## amorphous SiO2 with 4.1 OH/nm², benzotriazole adsorbed, slab cell with a surface area of 1.45 nm²
rev-vdW-DF2//r²SCAN+rVV10 results
remark: not checked against measurements; one patch of a glass that a learned potential made; the slab has a lower form
molecular adsorption energy (negative if bound): -1.39 eV

## bare Ru(0001), benzaldehyde adsorbed, 1.01 nm² cell
rev-vdW-DF2//r²SCAN+rVV10 results
remark: this method missed its lab check on desorption
molecular adsorption energy (negative if bound): -3.34 eV

## clean Cu(111) surface, tetrakis(tert-butoxo)hafnium adsorbed on a full inhibitor layer of aniline (bound by aniline → C6H6N* + ½ H2; 5.4 per nm²), slab cell with a surface area of 1.48 nm²
optB88-vdW//r²SCAN+rVV10 results
remark: not checked against measurements
molecular adsorption energy (negative if bound): -1.02 eV

## bare W(110), bis(cyclopentadienyl)dimethylhafnium adsorbed on a full inhibitor layer of acetylacetone (enol) (bound by Hacac → C5H7O2* + ½ H2; 2.7 per nm²), 1.48 nm² cell
r²SCAN+rVV10 results
remark: not checked against measurements
molecular adsorption energy (negative if bound): -0.68 eV

## amorphous Si3N4 with 4.3×10¹⁴ cm⁻² NH2 and 4.3×10¹⁴ cm⁻² NH, MoCl5 adsorbed on a full inhibitor layer of CF3COOH (bound by CF3COOH + NH2* → C2O2F3* + NH3; 3.4 per nm²), less one molecule per cell,, slab cell with a surface area of 1.16 nm²
optB88-vdW//r²SCAN+rVV10 results
remark: not checked against measurements; one patch of a glass that a learned potential made; the slab has a lower form
molecular adsorption energy (negative if bound): -1.21 eV

## amorphous Al2O3 with 7.2 OH/nm², Mo(CO)6 adsorbed on a full inhibitor layer of iodoethane (bound by EtI + H* → C2H5* + HI; 4.5 per nm²), less one molecule per cell,, slab cell with a surface area of 1.11 nm²
rev-vdW-DF2//r²SCAN+rVV10 results
remark: not checked against measurements; one patch of a glass that a learned potential made; the slab has a lower form
molecular adsorption energy (negative if bound): -0.46 eV

## clean Mo(110) surface, imidazole adsorbed, slab cell with a surface area of 1.12 nm²
optB88-vdW//r²SCAN+rVV10 results
remark: not checked against measurements
molecular adsorption energy (negative if bound): -2.16 eV

## TiN(111) fully covered by NH groups sitting where the next N atoms would be, Mo(CO)6 adsorbed, slab cell with a surface area of 0.93 nm²
RPBE//r²SCAN+rVV10 results
remark: not checked against measurements
molecular adsorption energy (negative if bound): 0.22 eV

## amorphous HfO2 with 6.7 OH per nm², carrying the product of Ru(dmbd)(CO)3 → Ru(dmbd)(CO)2* + CO, H2 adsorbed, 1.19 nm² cell
HSE06-D3(BJ)//r²SCAN+rVV10 results
remark: not checked against measurements; one patch of a glass that a learned potential made; the precursor's own reaction is doubtful
molecular adsorption energy (negative if bound): -0.09 eV